Computed values

formula  symmetry  case  functional  result
Ga₂B₆N₅P₃  P3m1  on the lattice of Al2B6N5P3  r2SCAN meta-GGA  mean nearest-neighbor separation 1.706 Å; average Ga-site bond length (first coordination sphere) 1.874 Å
Ta₂SrO₆  C2/m  +1.5% biaxial strain in the (100) plane, other dimensions held  HSE06 hybrid DFT  mean nearest-neighbor separation 1.955 Å; min. Ta–1NN distance 1.818 Å; largest Ta–ligand distance in the first coordination shell 2.217 Å